LaMg2Si2 [P-3m1, #164]
functional: BEEF-vdW
ΔHf: -0.3 eV/atom

Ge6H22N2O6P2 [P21/c, #14]
functional: MACE-MPA-0+D3(BJ) (machine-learned potential)
K0: 16 GPa

La2MnIr3As4 [P-4m2, #115]
functional: SevenNet-0 (machine-learned potential)
remark: without LO-TO splitting
maximum zone-center phonon frequency (no LO-TO splitting): 194 cm⁻¹

AuGaSTe [Cc, #9]
functional: PET-MAD-S 1.6 (machine-learned potential)
lowest optical phonon frequency at Γ (imaginary shown as negative): 19.99 cm⁻¹